According to HISS, Ga2AlPSb2 (space group P3m1) has a compression modulus of 67 GPa.